First-principles data

amorphous In-Ga oxide (In:Ga = 1:1), Ga atom (neighbours O at 1.86, 1.87, 1.88 and 1.94 Å; nearest metal Ga at 2.81 Å; 1.96 Å from the defect) at an O vacancy (charge +1; the missing O was bonded to 1 In and 2 Ga; nearest metals Ga at 1.9 Å, Ga at 2.0 Å, In at 2.5 Å, In at 2.9 Å and Ga at 3.2 Å) / HSE06 on r²SCAN geometries (remark: not checked against measurements; a learned potential made the glass; it may ionize in a larger cell; this method's Ga and In couplings were 30 to 70% too small in two measured radicals; the isotropic part lacks core polarization; this form is never the stable one in HSE06) / A<sub>iso</sub>(⁶⁹Ga) 233 MHz / ⁶⁹Ga principal hyperfine coupling (smallest in magnitude) 209 MHz / gallium-69 principal hyperfine parameter A of intermediate magnitude 214 MHz / principal value of A(⁶⁹Ga) with the largest magnitude 276 MHz
amorphous In-Ga-Zn oxide (In:Ga:Zn = 2:1:3), Ga atom (neighbours O at 1.82, 1.83 and 1.91 Å; nearest metal Ga at 2.81 Å; 2.03 Å from the defect) with the most spin in its sphere at an O vacancy (charge +1; the missing O was bonded to 1 In, 1 Ga and 1 Zn; nearest metals Ga at 2.0 Å, Zn at 2.2 Å, In at 2.3 Å, In at 2.9 Å and Zn at 3.2 Å) / LAK on r²SCAN geometries (remark: not checked against measurements; a learned potential made the glass; the isotropic part lacks core polarization; this form is never the stable one in HSE06) / A<sub>iso</sub>(⁶⁹Ga) 1649 MHz / ⁶⁹Ga principal hyperfine coupling (smallest in magnitude) 1580 MHz / gallium-69 principal hyperfine parameter A of intermediate magnitude 1583 MHz / principal value of A(⁶⁹Ga) with the largest magnitude 1784 MHz
amorphous GaZnO_x (Ga/Zn = 2/1), Ga atom (neighbours O at 1.83, 1.84 and 1.97 Å; nearest metal Zn at 2.70 Å; 1.96 Å from the defect) with the most spin in its sphere at an O vacancy (charge +1; the missing O was bonded to 3 Ga; nearest metals Ga at 1.5 Å, Ga at 2.0 Å, Ga at 2.9 Å, Zn at 3.4 Å and Ga at 3.5 Å) / HSE06 on r²SCAN geometries (remark: not checked against measurements; a learned potential made the glass; this method's Ga and In couplings were 30 to 70% too small in two measured radicals; the isotropic part lacks core polarization; this form is never the stable one in HSE06) / A<sub>iso</sub>(⁶⁹Ga) 1117 MHz / ⁶⁹Ga principal hyperfine coupling (smallest in magnitude) 1052 MHz / gallium-69 principal hyperfine parameter A of intermediate magnitude 1055 MHz / principal value of A(⁶⁹Ga) with the largest magnitude 1245 MHz
InGaZnO<sub>4</sub> (amorphous, low density, 5.53 g/cm³), Ga atom (neighbours O at 1.81, 1.84, 1.89 and 1.91 Å; nearest metal Ga at 3.01 Å; 6.8 Å from the defect) at an O vacancy holding one H (charge 0; as H on metal; the missing O was bonded to 1 In and 2 Ga; nearest metals Ga at 1.6 Å, In at 2.1 Å, Ga at 2.4 Å, In at 3.5 Å and Zn at 3.5 Å) / LAK on r²SCAN geometries (remark: not checked against measurements; a learned potential made the glass; the isotropic part lacks core polarization; this form is never the stable one in HSE06) / A<sub>iso</sub>(⁶⁹Ga) 34.9 MHz / ⁶⁹Ga principal hyperfine coupling (smallest in magnitude) 31.5 MHz / gallium-69 principal hyperfine parameter A of intermediate magnitude 32.2 MHz / principal value of A(⁶⁹Ga) with the largest magnitude 40.9 MHz
amorphous GaZnO_x (Ga/Zn = 1/1), Ga atom (neighbours O at 1.83, 1.86 and 1.92 Å; nearest metal Zn at 2.84 Å; 1.91 Å from the defect) with the most spin in its sphere at an O vacancy holding one H (charge 0; as H on metal; the missing O was bonded to 2 Ga and 1 Zn; nearest metals Zn at 1.8 Å, Ga at 1.9 Å, Ga at 2.1 Å, Zn at 3.4 Å and Ga at 3.5 Å) / LAK on r²SCAN geometries (remark: not checked against measurements; a learned potential made the glass; the isotropic part lacks core polarization; this form is never the stable one in HSE06) / A<sub>iso</sub>(⁶⁹Ga) 2768 MHz / ⁶⁹Ga principal hyperfine coupling (smallest in magnitude) 2684 MHz / gallium-69 principal hyperfine parameter A of intermediate magnitude 2685 MHz / principal value of A(⁶⁹Ga) with the largest magnitude 2937 MHz
amorphous InGaO_x (In/Ga = 1/2), Ga atom (neighbours O at 1.86, 1.87, 1.88, 1.94 and 2.35 Å; nearest metal Ga at 3.10 Å; 2.8 Å from the defect) at interstitial H (charge 0; as H on metal; nearest metals Ga at 2.0 Å, Ga at 2.7 Å, Ga at 2.8 Å, Ga at 3.0 Å and Ga at 3.1 Å) / HSE06 on r²SCAN geometries (remark: a learned potential made the glass; this method's Ga and In couplings were 30 to 70% too small in two measured radicals; the isotropic part lacks core polarization; this form is never the stable one in HSE06) / A<sub>iso</sub>(⁶⁹Ga) -17.0 MHz / ⁶⁹Ga principal hyperfine coupling (smallest in magnitude) -15.8 MHz / gallium-69 principal hyperfine parameter A of intermediate magnitude -17.5 MHz / principal value of A(⁶⁹Ga) with the largest magnitude -17.5 MHz
a-Ga<sub>2</sub>O<sub>3</sub>, Ga atom (neighbours O at 1.86, 1.88, 1.91, 2.02 and 2.06 Å; nearest metal Ga at 2.90 Å; 4.49 Å from the defect) at an O vacancy holding one H (charge 0; as H on metal; the missing O was bonded to 3 Ga; nearest metals Ga at 1.4 Å, Ga at 1.8 Å, Ga at 2.6 Å, Ga at 3.4 Å and Ga at 3.5 Å) / HSE06 on r²SCAN geometries (remark: not checked against measurements; a learned potential made the glass; this method's Ga and In couplings were 30 to 70% too small in two measured radicals; the isotropic part lacks core polarization; this form is never the stable one in HSE06) / A<sub>iso</sub>(⁶⁹Ga) 31.7 MHz / ⁶⁹Ga principal hyperfine coupling (smallest in magnitude) 28.1 MHz / gallium-69 principal hyperfine parameter A of intermediate magnitude 28.8 MHz / principal value of A(⁶⁹Ga) with the largest magnitude 38.1 MHz
amorphous In-Ga-Zn-O (In:Ga:Zn = 1:2:1), Ga atom (neighbours O at 1.88, 1.92, 1.96, 1.97 and 1.98 Å; nearest metal Ga at 2.87 Å; 4.31 Å from the defect) at an O vacancy (charge +1; the missing O was bonded to 3 In; nearest metals In at 2.0 Å, In at 2.2 Å, In at 2.8 Å, Ga at 3.3 Å and Ga at 3.9 Å) / LAK on r²SCAN geometries (remark: not checked against measurements; a learned potential made the glass; the isotropic part lacks core polarization; this form is never the stable one in HSE06) / A<sub>iso</sub>(⁶⁹Ga) 73.7 MHz / ⁶⁹Ga principal hyperfine coupling (smallest in magnitude) 72.2 MHz / gallium-69 principal hyperfine parameter A of intermediate magnitude 73.2 MHz / principal value of A(⁶⁹Ga) with the largest magnitude 75.9 MHz
amorphous In-Ga-Zn-O (In:Ga:Zn = 3:1:1), Ga atom (neighbours O at 1.79, 1.81 and 1.82 Å; nearest metal Zn at 2.89 Å; 1.99 Å from the defect) at an O vacancy (charge +1; the missing O was bonded to 2 In and 1 Ga; nearest metals In at 1.7 Å, Ga at 2.0 Å, In at 2.3 Å, In at 3.0 Å and In at 3.4 Å) / DFT (r2SCAN) (remark: not checked against measurements; a learned potential made the glass; it may ionize in a larger cell; this method's Ga and In couplings were 30 to 70% too small in two measured radicals; the isotropic part lacks core polarization; this form is never the stable one in HSE06) / A<sub>iso</sub>(⁶⁹Ga) 457 MHz / ⁶⁹Ga principal hyperfine coupling (smallest in magnitude) 420 MHz / gallium-69 principal hyperfine parameter A of intermediate magnitude 423 MHz / principal value of A(⁶⁹Ga) with the largest magnitude 529 MHz
amorphous In-Ga-Zn oxide (In:Ga:Zn = 1:3:2), Ga atom (neighbours O at 1.82, 1.84, 1.87 and 1.89 Å; nearest metal Zn at 2.96 Å; 6.97 Å from the defect) at an O vacancy (charge +1; the missing O was bonded to 2 Ga and 1 Zn; nearest metals Zn at 2.0 Å, Ga at 2.3 Å, Ga at 2.4 Å, Ga at 3.0 Å and In at 3.4 Å) / LAK on r²SCAN geometries (remark: not checked against measurements; a learned potential made the glass; the isotropic part lacks core polarization; this form is never the stable one in HSE06) / A<sub>iso</sub>(⁶⁹Ga) 37.4 MHz / ⁶⁹Ga principal hyperfine coupling (smallest in magnitude) 35.0 MHz / gallium-69 principal hyperfine parameter A of intermediate magnitude 35.8 MHz / principal value of A(⁶⁹Ga) with the largest magnitude 41.3 MHz
amorphous GaZnO_x (Ga/Zn = 5/1), Ga atom (neighbours O at 1.84, 1.86 and 1.89 Å; nearest metal Ga at 2.96 Å; 1.66 Å from the defect) with the most spin in its sphere at an O vacancy (charge +1; the missing O was bonded to 3 Ga; nearest metals Ga at 1.7 Å, Ga at 1.9 Å, Ga at 2.1 Å, Ga at 2.8 Å and Zn at 3.1 Å) / DFT (r2SCAN) (remark: not checked against measurements; a learned potential made the glass; this method's Ga and In couplings were 30 to 70% too small in two measured radicals; the isotropic part lacks core polarization; this form is never the stable one in HSE06) / A<sub>iso</sub>(⁶⁹Ga) 1843 MHz / ⁶⁹Ga principal hyperfine coupling (smallest in magnitude) 1775 MHz / gallium-69 principal hyperfine parameter A of intermediate magnitude 1776 MHz / principal value of A(⁶⁹Ga) with the largest magnitude 1977 MHz
amorphous In-Ga-Zn oxide (In:Ga:Zn = 2:1:2), Ga atom (neighbours O at 1.85, 1.85 and 1.87 Å; nearest metal Zn at 2.89 Å; 1.87 Å from the defect) with the most spin in its sphere at an O vacancy (charge +1; the missing O was bonded to 1 In, 1 Ga and 1 Zn; nearest metals Ga at 1.9 Å, Zn at 2.1 Å, Zn at 2.6 Å, In at 3.0 Å and Ga at 3.7 Å) / LAK on r²SCAN geometries (remark: not checked against measurements; a learned potential made the glass; the isotropic part lacks core polarization; this form is never the stable one in HSE06) / A<sub>iso</sub>(⁶⁹Ga) 1631 MHz / ⁶⁹Ga principal hyperfine coupling (smallest in magnitude) 1557 MHz / gallium-69 principal hyperfine parameter A of intermediate magnitude 1560 MHz / principal value of A(⁶⁹Ga) with the largest magnitude 1777 MHz